Simulation summary

β-Si3N4, substitutional Cr impurity at the Si site, neutral defect with 2 unpaired electrons, concentration 1 × 10²⁰ cm⁻³ by PBEsol (partly with r2SCAN force constants) + T-matrix and Boltzmann transport (remark: the same calculation in r2SCAN missed its lab check; leaves out scattering by the defect's spin or reorientation; this method makes the pure crystal's conductivity far too high) -> average defect scattering rate of 2 THz phonons from mass contrast alone 0.12 ns⁻¹, average defect scattering rate of 3 THz phonons from mass contrast alone 0.84 ns⁻¹, average defect scattering rate of 4 THz phonons from mass contrast alone 2.3 ns⁻¹, average defect scattering rate of 6 THz phonons from mass contrast alone 23 ns⁻¹, average defect scattering rate of 8 THz phonons from mass contrast alone 31 ns⁻¹, average defect scattering rate of 12 THz phonons from mass contrast alone 29 ns⁻¹
gas-phase dissociative ionization e⁻ + c-C4F7 → C4F6⁺ (SMILES FC1(F)[C]C(F)(F)C1(F)F) (rearranged) + F + 2 e⁻, parent molecule: heptafluorocyclobutyl radical by r2SCAN-D4//ωB97X-D3(BJ) (remark: not checked against measurements) -> thermochemical threshold at 0 K 11.86 eV
reaction SiF3N(CH3)2* → N(CH3)2* + SiF3* on Ni-terminated δ-Ni2Si(100) (axes b < a < c) by rev-vdW-DF2 (remark: this method missed its lab check; DFT didn't follow the whole path) -> reaction barrier measured from the adsorbed reactant 0.94 eV, apparent activation energy relative to the gas-phase reactant -0.16 eV
aqueous conversion of [Ru(C5H10NO2S)(H2O)3]²⁺ (octahedral, doublet, ligand bound by 1 amine N, 1 carboxyl O and 1 thioether S) to [Ru(C5H11NO2S)(OH)(H2O)3]²⁺ (octahedral, doublet, ligand bound by 1 amine N and 1 thioether S, protonated at carboxyl O), balanced by liquid water; ligand, in any protonation state: L-methioninate by PBE0-D3(BJ)/SMD//B3LYP-D4 with no outer waters (remark: not checked against measurements) -> change in standard Gibbs free energy at 25 °C 32.8 kJ/mol
first transition state in the aqueous oxidation of the Si-C bond of SiF3-CH3 (a cluster model of a low-k organosilicate) by H2SO5, 3 further explicit waters, etchant at 1 mol/L, its parts already together, multistep oxidation; at this point: Si-O forms and H transfer by B3LYP-D4/C-PCM -> Si(central)–C(leaving) bond length 1.856 angstrom, abs(ν_imag) 239 1/cm, length of the partially formed Si-O bond 1.940 angstrom, ∠(incoming group···central atom–leaving group) 87 degrees
fluorinated hexagonal La2O3(0001), with 15.0 F per nm², band of the skeletal bend at La bonded to five F and three O (mixed with the antisymmetric La-O stretch of O bonded to three La; the higher in wavenumber of 2 such; one mode per cell), slab model with a cell area of 1.2 nm² by r2SCAN+rVV10 (remark: not checked against measurements; one of several forms of this termination) -> out-of-plane IR intensity per cell 48 km/mol
rutile-phase TiO2 doped substitutionally with 2 Al in place of Ti and interstitially with 2 H per 8 formula units, most stable of the configurations tested, unstressed P1 structure, axes as in ideal rutile with a ≤ b by PBEsol (remark: not checked against measurements) -> a-axis lattice constant 4.477 angstrom, b-axis lattice constant 4.692 angstrom, cell length c 2.917 angstrom, formula-unit volume 30.63 Å^3, maximum angular distortion of the unit cell from 90° 1.9 degrees
defect-free freestanding 1H-WS2 monolayer with one N atom on it, at the maximum of the minimum-energy path through the sheet by HSE06-D3(BJ) on r2SCAN+rVV10 geometries (remark: bonds of the sheet break open) -> net spin moment 1 μB, calculated band gap at Γ for a periodic sheet of 81 atoms 1.24 eV